Simulation summary

[HSE06] sodium lithium scandium chloride Na2LiScCl6 (R3), neutral Va_Cl center (site 1 of 2), supercell size: 40 atoms, reference: pure elements (remark: doubtful: it includes the strain energy of another functional's geometry): defect formation enthalpy ΔHf = 4.20 eV
[HSE06+SOC] PbCd4S3Se2 (C2/m), Mn_Cd center (next to 3 S and 3 Se), site fraction 1/12: net spin magnetisation per cell = 4.997 Bohr magnetons, maximum local spin moment = 4.539 Bohr magnetons, largest orbital moment magnitude on any atom = 0.001 Bohr magnetons
[HSE06] BaPt2Al2 intermetallic (P4/nmm), neutral Al_Pt center (5-fold site), 30-atom supercell: near-Fermi-level density of states (DOS, window half-width ≈ 0.4 eV) = 0.456 states/eV per atom
[HSE06] bismuth iron oxide Bi2Fe4O9 (Pbam), P_O center (site 1 of 4), site fraction 1/18 (remark: not the ground state): maximum local spin moment = 4.247 Bohr magnetons